Calculated properties

Within r2SCAN, Nb2Se3 [P21/m] ((001) plane strained biaxially by -1%) is found to have a maximum distance from Nb to its first-shell neighbors of 2.985 Å and a lattice strain Δd/d0 of the (001) planes of 0.719 %.